According to DFT-PBEsol, Si₄TaTi₃ [Pm, No. 6] has an avg. NN distance at the Ta site (7 neighbors) of 2.630 Å.

According to DFT-PBEsol, Pd₂Si₄TaZr [Pm, No. 6] has an avg. NN distance at the Ta site (7 neighbors) of 2.628 Å.

According to DFT-PBEsol, GeSiTaTi [Pm, No. 6] has an avg. NN distance at the Ta site (7 neighbors) of 2.657 Å.